Computed values

r2SCAN predicts that ordered ZnSe0.5S0.5 in P-4m2 has a volume of 21.1 Å3/atom.
r2SCAN gives Ba3PbNiCrRe2O12 in R3m a volume of 12.7 Å3/atom.